Computed values

## orthorhombic SrAu3In3 in Pmmn
r2SCAN+rVV10 results
crystal density: 10.55 g/cm³
signed distance to the hull of all other phases (positive above): -22 meV/atom
atomisation energy per atom: 3.60 eV/atom
electronic DOS g(E_F): 0.34 per eV per atom